Calculated properties

LiCsTeCl6 (P312, #149) / PBEsol / computed band gap: 3.07 eV
Co3Si2Ge2 (Cm, #8) / r2SCAN / ΔHf: -0.09 eV/atom
Pt3VLa2Si4 (P-4m2, #115) / PBEsol / near-Fermi-level density of states (DOS, window half-width ≈ 0.4 eV): 0.569 states/eV per atom / spin polarization near the Fermi level: 16.93 % / largest on-site spin moment: 1.062 μB
epsilon-InSe, Mn substitutional on In (site 1 of 2), 1-in-16 replacement / GAM / total spin moment ms of the cell: 4 μB / largest on-site spin moment: 4.205 μB
SrAgIn2 (R-3m), (11-20) surface, 7.0 Å film / optPBE-vdW / surface energy σ: 0.68 J m⁻²
CsPSSe2 (Immm, #71) / HSE06 / computed widest DOS gap near the Fermi level EF: 2.352 eV / computed gap between the highest occupied and lowest unoccupied levels: 2.352 eV
Ni5Ru (Pmmn, #59), (010) slab, film thickness 3.7 Å / r²SCAN+rVV10 / magnetic moment: 1.05 Bohr magnetons per atom
MoBa3O6 (P21/c, #14), Rb substitutional on Ba (6-fold site), 1-in-12 replacement / r²SCAN+rVV10 / total spin moment ms of the cell: 1 μB / largest on-site spin moment: 0.381 μB
MgCd3Zn2S6 (P31m) / MACE-MPA-0+D3(BJ) (machine-learned potential) / Hill shear modulus: 18.34 GPa / polycrystalline Young's modulus (Hill): 50.19 GPa / elastic stiffness constant C11: 87.81 GPa / elastic stiffness constant C12: 53.73 GPa / elastic stiffness constant C13: 44.70 GPa / elastic stiffness constant C33: 110.1 GPa
CdPb3S2Se2 (R3m, #160), Cl substitutional on S (next to 3 Cd and 3 Pb), 1-in-8 replacement / revTPSS / computed widest DOS gap near the Fermi level EF: 0.567 eV / computed gap between the highest occupied and lowest unoccupied levels: 0.000 eV
Ir6Ta7 (R-3m, #166), Zr substitutional on Ta (15-fold site), 1-in-28 replacement / HSE06 / energy of substitution: -0.24 eV
IrTaSi (Pnma, #62), Zr substitutional on Ta, 1-in-8 replacement / LDA / near-Fermi-level density of states (DOS, window half-width ≈ 0.4 eV): 0.364 states/eV per atom
Y2Sc4O9 (Cm), neutral O interstitial, 30-atom cell, from the pure elements / TM (remark: doubtful: it includes the strain energy of another functional's geometry) / ΔEf: 0.97 eV
Mn3FeB4 (Pm), Cr substituting for Fe, 1 in 4 / PBEsol / a-axis lattice constant: 4.058 Å / b-axis lattice constant: 2.955 Å / unit-cell parameter c: 5.361 Å / ⟨dNN⟩ (dopant site, 7-fold coordination): 2.153 Å / ΔV_atom/V_atom: 0.366 %
CuPN2 (I-42d, #122), Bi substitutional on P, 1-in-8 replacement / optB88-vdW / computed gap between the highest occupied and lowest unoccupied levels: 0.414 eV
Ti2Al2BaO8 (P-3, #147), neutral antisite Ti on the Al sublattice, 26-atom host supercell / r2SCAN / average outward relaxation of the first-neighbor shell around the defect: 0.087 Å / largest displacement magnitude among host-lattice atoms: 0.169 Å
SrNi4Sn2 (I4/mcm), (101) surface, 13.7 Å film / r2SCAN / work function: 3.63 eV
FeSeS (P21/c) / HSE06 / computed Eg (direct): 2.679 eV
BaLa5S8 (I-4), neutral La vacancy (site 1 of 2), 28-atom cell / r²SCAN+D4 (remark: doubtful: the cell, or its vacuum, may be too small for this result) / near-Fermi-level density of states (DOS, window half-width ≈ 0.4 eV): 0.499 states/eV per atom
Sc4Sb3Se (Pmm2, #25), Te substitutional on Se, 1-in-4 replacement / HSE06 / energy of substitution: 0.59 eV
CdPtLu4 (F-43m, #216), neutral vacancy on the Pt sublattice, vs. pure elements, 24 atoms/cell / PBEsol / ΔEf: 3.30 eV
SnFeRuZr (F-43m, #216), neutral antisite Fe on the Sn sublattice, 32-atom host supercell / PBEsol (remark: doubtful: the moment doesn't fit the electron count, so bands are partly filled on this k-mesh) / near-Fermi-level density of states (DOS, window half-width ≈ 0.4 eV): 0.651 states/eV per atom / spin polarization near the Fermi level: -1.95 % / total spin moment ms of the cell: 4.543 μB / largest on-site spin moment: 3.123 μB
V2O5 (Fdd2, #43), N substitutional on O (site 1 of 3), x_N = 3.33% / r²SCAN50 / computed widest DOS gap near the Fermi level EF: 5.829 eV / computed gap between the highest occupied and lowest unoccupied levels: 5.829 eV / total spin moment ms of the cell: 1 μB / largest on-site spin moment: 0.717 μB [expt.: undoped V2O5 (orthorhombic, Pmmn): optical gap 2.2 eV (single crystal, optical absorption edge)]
VMo4 (C2/m), (001) surface, 8.0 Å film / rMGGAC / near-Fermi-level density of states (DOS, window half-width ≈ 0.2 eV): 0.739 states/eV per atom